compound; symmetry; system; method; remark; result
(101) tetragonal Ga2SiPo surface; I-42d, tetragonal; -; r2SCAN+rVV10; may be polar; surface energy 0.8 J m-2
Al2AsS4; P4/nnc; -; r2SCAN meta-GGA; -; atomic volume 22 Å3/atom
MgCo(CO3)2; R-3; temperature: 300; r2SCAN+U; -; "r2SCAN+U BTE 4ph share of heat-carrying phonon scattering at T = 300 K 8.7 %; mean free path at which the normalized cumulative κ_ph reaches 0.5 at 300 K in r²SCAN+U BTE calculations 19.5 nm"
Si13Se2; P-4m2; -; r2SCAN+rVV10; -; "shear modulus 35 GPa; Young's modulus (Y) 87 GPa"
monoclinic Ag2NbMo2Te6 (silver niobium molybdenum telluride); C2/m, monoclinic; -; r2SCAN+rVV10; -; atomic volume 24 Å3/atom
orthorhombic Ta2WCN2; Amm2, orthorhombic; -; r2SCAN meta-GGA; -; atomic volume 11 Å3/atom
NaLi3Cu2Sn2; I-42d; -; r2SCAN meta-GGA; -; bulk modulus B 52 GPa
cubic Ca3SnTe4 (calcium tin telluride); Pm-3m, cubic; -; HSE06 hybrid DFT; -; calculated energy gap 0.7 eV
scheelite ZrGeO4; -; -; DD-r2SCANH with spin-orbit coupling; -; calculated energy gap 6.7 eV
tetragonal MgVO2 (magnesium vanadium oxide); P4/mmm, tetragonal; -; r2SCAN+U; -; "mass per unit volume 4.56 g cm⁻³; energy relative to competing phases 19 meV/atom"
tetragonal ZnGeN2; I-42d, tetragonal; temperature: 300; r2SCAN meta-GGA; -; "r2SCAN Boltzmann-transport lattice thermal conductivity κ_l along the best-conducting direction at 300 K 69.30 W m⁻¹ K⁻¹; isotopically pure average lattice thermal conductivity at 300 K (r2SCAN, BTE) 70.05 W m⁻¹ K⁻¹; fractional four-phonon contribution to the inverse lifetime of heat-carrying phonons at 300 K from Boltzmann transport theory at the r2SCAN level 3.6 %; r2SCAN BTE mean free path Λ_50 at 50% thermal conductivity accumulation at 300 K 312.9 nm; lattice contribution to the thermal conductivity along a at 300 K (Boltzmann transport, r2SCAN functional) 61.54 W m⁻¹ K⁻¹; lattice thermal conductivity along the b axis at 300 K (BTE, r2SCAN) 61.54 W m⁻¹ K⁻¹"
trigonal Ta2MoCN2; P3m1, trigonal; -; DFT (PBEsol); -; bulk modulus B 361 GPa